Computed values

With r2SCAN+rVV10, we obtain for a slab model of the tetragonal HfO₂ (100) surface (P42/nmc, free-standing, 6 cation layers) (indices defined for lattice constants 3.6, 3.6, 5.2 Å, nothing adsorbed) (remark: not checked against measurements; the film left that phase as it relaxed, and what it became depends on the search) a layer-averaged cation Bader charge (cation layer 1 from the surface, mean of top and bottom) of 2.60 e, a layer-averaged cation Bader charge (cation layer 2 from the surface, mean of top and bottom) of 2.63 e and a layer-averaged cation Bader charge (cation layer 3 from the surface, mean of top and bottom) of 2.64 e.
Calculations on a slab model of the tetragonal ZrO₂ (101) surface (P42/nmc, free-standing, 8 cation layers) (indices defined for lattice constants 3.6, 3.6, 5.2 Å, nothing adsorbed) with r2SCAN+rVV10 (remark: not checked against measurements) yield a layer-averaged cation Bader charge (cation layer 1 from the surface, mean of top and bottom) of 2.67 e, a layer-averaged cation Bader charge (cation layer 2 from the surface, mean of top and bottom) of 2.69 e, a layer-averaged cation Bader charge (cation layer 3 from the surface, mean of top and bottom) of 2.69 e and a layer-averaged cation Bader charge (cation layer 4 from the surface, mean of top and bottom) of 2.69 e.